Simulation summary

According to HISS, the NaKRbSb(110) surface (F-43m) (thickness t = 14.4 Å) (remark: doubtful: it includes the strain energy of another functional's geometry) has a specific surface energy of 0.23 J m⁻².

At the PET-OMat-S (machine-learned potential) level, the AgKC2(110) surface (P4/mmm) (thickness t = 9.0 Å) shows a specific surface energy of 0.11 J m⁻².

According to PBEsol, the ZnRhRuV(110) surface (F-43m) (thickness t = 6.3 Å) has a specific surface energy of 2.51 J m⁻².

According to HSE06, the NiRhP(100) surface (P4/nmm) (thickness t = 8.7 Å) (remark: doubtful: it includes the strain energy of another functional's geometry) has a specific surface energy of 1.94 J m⁻².